* Ag5Al2 (R-3m): SevenNet-0 (machine-learned potential) E_form -0.03 eV/atom
* RbNaCdTe2 (Cccm): vdW-DF-cx E_form -0.86 eV/atom
* Magnéli phase Ti6O11 (P-1): SevenNet-l3i5 (machine-learned potential) E_form -3.00 eV/atom; vs measured: formation enthalpy -3.1996 eV/atom (298 K)
* PdPt3Ge2 (Pmc21): DFT-PBEsol E_form -0.44 eV/atom
* Ba4Sn2Bi5 (P2/m): PET-OMat-S (machine-learned potential) E_form -0.66 eV/atom
* NaCl-type plutonium arsenide: r²SCAN-L (remark: doubtful: it includes the strain energy of another functional's geometry) E_form -1.37 eV/atom
* Y2Al3Si2 (C2/m): r²SCAN+D3(BJ) E_form -0.61 eV/atom
* NaLiCa2In2F12 (P3): DFT-HSE06 E_form -3.15 eV/atom
* TiMn2Pt3 (Cmmm): SevenNet-0 (machine-learned potential) (remark: not the ground state; doubtful: it relaxed to a cell whose proportions differ from the given one's by over 8%) E_form -0.61 eV/atom
* BaIn2Te4 (P4/nbm): r²SCAN+D4 E_form -0.97 eV/atom
* Sc3PdAg2 (P4/mmm): vdW-DF-C09 (remark: doubtful: it includes the strain energy of another functional's geometry) E_form -0.52 eV/atom
* Ba2PdO3 (Immm): MACE-MPA-0 (machine-learned potential) E_form -2.06 eV/atom
* Ni3Fe (P4/nmm): DFT-PBEsol E_form 0.00 eV/atom
* Pt2Cu3 (P4/mmm): PET-OMat-S (machine-learned potential) E_form -0.11 eV/atom
* titanium diselenide (Pca2_1): SevenNet-l3i5+D3(BJ) (machine-learned potential) E_form -0.95 eV/atom
* AgCd2GaTe4 (Pm): vdW-DF2 E_form -0.33 eV/atom
* Zn3Cd3B2P2O14 (P1): DFT-r2SCAN E_form -2.08 eV/atom
* Cd2GeAs4 (Pnma): PET-OMAD-S (machine-learned potential) E_form -0.05 eV/atom
* SrBi2O4 (C2/m): r²SCAN+rVV10 (remark: doubtful: it includes the strain energy of another functional's geometry) E_form -1.93 eV/atom
* CsBeF3 (P2_12_12_1): DFT-HSE06 (remark: doubtful: it includes the strain energy of another functional's geometry) E_form -3.28 eV/atom
* ScIn3Bi2O4 (Amm2): DFT-r2SCAN E_form -1.40 eV/atom
* magnesium pyrovanadate (C2/m): r²SCAN+D3(BJ) E_form -2.77 eV/atom; vs measured: Mg2V2O7 (phase not stated): formation enthalpy -2834.5 kJ/mol (298 K)
* Ag5Cu (Amm2): DFT (LDA) (remark: doubtful: it includes the strain energy of another functional's geometry) E_form 0.09 eV/atom
* La6Ag5Al (Cmmm): DFT-r2SCAN E_form -0.28 eV/atom